DFT results

Q: What does r2SCAN+rVV10 give for Cs3Y2NpTe6 in C2/m?
A: The hole effective mass along the b axis is 1.3 m_e, the mh* along a is 1.6 m_e and the hole effective mass perpendicular to the ab plane is 11 m_e.

Q: What does r2SCAN give for CaYIr in No. 12 (remark: metallic, and in good metals electrons carry most of the heat)?
A: The Pugh's ratio B/G is 1.95, the longitudinal elastic wave velocity (vl) is 3.39 km s⁻¹, the transverse sound velocity is 1.87 km s⁻¹, the mean sound speed is 2.08 km s⁻¹, the Debye temperature is 208 K and the theoretical minimum κL is 0.44 W/(m K).